Computed values

When the silver iron chromium oxide AgFeCr₂O₈ in P3̄m1 is calculated with r2SCAN+U, the avg. spin mag. moment per Fe (own + induced) is 5 Bohr magnetons. We ran r2SCAN+U on MnTiO3 in C2/m and found that its avg. spin mag. moment per Mn (own + induced) is 5 Bohr magnetons. We ran r2SCAN meta-GGA on Ru(TeO3)2 in P21/c and found that its avg. spin mag. moment per Ru (own + induced) is 2 Bohr magnetons. We ran r2SCAN meta-GGA on the nickel vanadium oxide NiVO₃ in P1̄ and found that its avg. spin mag. moment per Ni (own + induced) is 1.82 Bohr magnetons and its avg. spin mag. moment per V (own + induced) is 0.90 Bohr magnetons. We ran r2SCAN meta-GGA on the calcium titanium oxide CaTi₂O₄ in Cmcm and found that its avg. spin mag. moment per Ti (own + induced) is 0.75 Bohr magnetons. When the cesium sodium molybdenum fluoride Cs₂NaMoF₆ in Fm3̄m is calculated with r2SCAN+U, the avg. spin mag. moment per Mo (own + induced) is 3 Bohr magnetons. We ran r2SCAN+U+rVV10 on the cesium sodium molybdenum bromide Cs₂NaMoBr₆ in Fm3̄m and found that its avg. spin mag. moment per Mo (own + induced) is 3 Bohr magnetons. We ran r2SCAN meta-GGA on the cesium ruthenium fluoride Cs₃RuF₇ in P4/mbm and found that its avg. spin mag. moment per Ru (own + induced) is 2 Bohr magnetons. When the rubidium manganese bromide Rb₂Mn₃Br₈ in R3̄m is calculated with r2SCAN+U+rVV10, the avg. spin mag. moment per Mn (own + induced) is 5 Bohr magnetons. We ran r2SCAN meta-GGA on Zr2Co2Au in P4/mbm and found that its avg. spin mag. moment per Co (own + induced) is 0.77 Bohr magnetons. We ran r2SCAN+rVV10 on C₂₄H₃₂CuN₄O₆ in P1̄ and found that its avg. spin mag. moment per Cu (own + induced) is 1 Bohr magnetons. When herbertsmithite (Cu₃ZnO₆H₆Cl₂) is calculated with r2SCAN+U, the avg. spin mag. moment per Cu (own + induced) is 1 Bohr magnetons. When the strontium nickel protactinium oxide Sr₂NiPaO₆ in C2/m is calculated with r2SCAN+U, the avg. spin mag. moment per Ni (own + induced) is 1 Bohr magnetons. We ran r2SCAN+U on the magnesium nickel tungsten oxide Mg₂NiWO₆ in R3 and found that its avg. spin mag. moment per Ni (own + induced) is 2 Bohr magnetons. When Ga₂FeSe₃S in P1 is calculated with r2SCAN meta-GGA, the avg. spin mag. moment per Fe (own + induced) is 4 Bohr magnetons. When the yttrium iridium oxide Y₅Ir₂O₁₂ in C2/m is calculated with r2SCAN meta-GGA, the avg. spin mag. moment per Ir (own + induced) is 1.5 Bohr magnetons. When the sodium molybdenum rhenium oxide Na₂MoReO₆ in P2₁/c is calculated with r2SCAN meta-GGA, the avg. spin mag. moment per Mo (own + induced) is 1.31 Bohr magnetons. We ran r2SCAN+rVV10 on NaGdTe2 in R-3m and found that its avg. spin mag. moment per Gd (own + induced) is 7 Bohr magnetons. When LaAg intermetallic in Cmcm is calculated with r2SCAN meta-GGA, the avg. spin mag. moment per La (own + induced) is 0.17 Bohr magnetons. We ran r2SCAN meta-GGA on the potassium manganese oxide K₃MnO₃ in P2₁/c and found that its avg. spin mag. moment per Mn (own + induced) is 3.95 Bohr magnetons. We ran r2SCAN meta-GGA on the lanthanum copper oxide LaCu₃O₄ in Pm3̄n and found that its avg. spin mag. moment per Cu (own + induced) is 0.66 Bohr magnetons. We ran r2SCAN+rVV10 on the barium lanthanum manganese selenide BaLa₂MnSe₅ in I4/mcm and found that its avg. spin mag. moment per Mn (own + induced) is 5 Bohr magnetons. When V₆MnGa intermetallic in Pm3̄ is calculated with r2SCAN meta-GGA, the avg. spin mag. moment per V (own + induced) is 0.41 Bohr magnetons and the avg. spin mag. moment per Mn (own + induced) is 2.31 Bohr magnetons. When the silver nickel chromium sulfide Ag₂NiCr₂S₆ in C2/m is calculated with r2SCAN meta-GGA, the avg. spin mag. moment per Cr (own + induced) is 2.89 Bohr magnetons.